WNbSi4 (P4/nmm) was studied in HSE, where its density of states within about 0.4 eV of the Fermi level equals 0.184 states/eV per atom.
ordered W0.5Mo0.5Ge0.25Si1.75 (P4mm) was studied in HSE12, where its density of states within about 0.4 eV of the Fermi level equals 0.048 states/eV per atom.
Within LDA, RuGe2 (I4/mcm) is found to have a density of states within about 0.4 eV of the Fermi level of 0.541 states/eV per atom and a highest zone-centre vibration of the computed cell of 294.2 cm⁻¹.
Within r²SCAN, IrRh5Si4 (C2/m) is found to have a density of states within about 0.4 eV of the Fermi level of 0.236 states/eV per atom, a highest zone-centre vibration of the computed cell of 439.9 cm⁻¹ and an energy of mixing from Ir3Si2 and Rh3Si2 in the P-3m1 structure of 5.526 meV/atom.